Task: estimate the r2SCAN with HSE06 band edges result for interstitial S in PtS (P42/mmc).
Answer: trap level E$_t$ − E$_v$ (+/2+) 0.72 eV, trap depth E$_c$ − E$_t$ (+/2+) 0.94 eV, trap level E$_t$ − E$_v$ (0/+) 0.74 eV and trap depth E$_c$ − E$_t$ (0/+) 0.91 eV